Task: estimate the rev-vdW-DF2 result for SiBr₃N(CH₃)₂ adsorbed on the Si-terminated HfSi(210) surface (b < c < a).
Answer: minimum adsorbate–surface Br–Hf distance 2.85 Å, C-N bond length of the adsorbed species 1.46 Å, N-Si bond length of the adsorbed species 1.70 Å and r_max(Si–Br), adsorbate-internal bonds 2.29 Å